Simulation summary

At the optB88-vdW//rev-vdW-DF2 level, the reaction SiFI* → SiF* + I* on Ni/Si-terminated NiSi(111) (remark: the same calculation in rev-vdW-DF2 missed its lab check; the surface itself rearranges; an adsorbate has partly split; the saddle has no imaginary mode on a rigid slab; the saddle is mainly another motion than the bond's breaking) shows a forward activation barrier from the adsorbed reactant of 0.17 eV.

According to RPBE//rev-vdW-DF2, the reaction COOH* → CO2* + H* on Ru/Si-terminated CsCl-type RuSi(110) has a forward activation barrier from the adsorbed reactant of 1.17 eV.

At the RPBE//rev-vdW-DF2 level, the elementary step COOH* → CO* + OH* on θ-CuAl2(001) with Al termination shows a forward activation barrier from the adsorbed reactant of 0.66 eV.

According to RPBE//rev-vdW-DF2, the dissociation step *Ir(C2H5)F5 → *IrF5 + *C2H5 on the (111) facet of Ir (remark: only an estimate, as no saddle converged) has a forward activation barrier from the adsorbed reactant of 1.90 eV.

At the optB88-vdW//rev-vdW-DF2 level, cleavage of hydrogen from surface-bound CH3CH2C, with CH3CHC and H both staying adsorbed, on Mo3Si(110) terminated by silicon (remark: the same calculation in rev-vdW-DF2 missed its lab check) shows a forward activation barrier from the adsorbed reactant of 0.53 eV.

According to RPBE//rev-vdW-DF2, the reaction AlCl3I* → AlCl3* + I* on Al-terminated Al3Ta(110) has a forward activation barrier from the adsorbed reactant of 0.66 eV.

At the r2SCAN+rVV10//rev-vdW-DF2 level, the reaction CH3I* → CH3* + I* on Si-terminated PtSi(011) (axes b < a < c) (remark: the same calculation in rev-vdW-DF2 missed its lab check) shows a forward activation barrier from the adsorbed reactant of 0.45 eV and a transition-state energy referenced to the vapor-phase reactant of -0.21 eV.

At the optB88-vdW//rev-vdW-DF2 level, bond scission in Ta(CH3O)2(NH3)* to give Ta(CH3O)2* and NH3* on the N-terminated ε-TaN(10-11) slab (remark: the same calculation in rev-vdW-DF2 missed its lab check; the barrier may be too low, as DFT didn't follow the whole path) shows a forward activation barrier from the adsorbed reactant of 0.45 eV.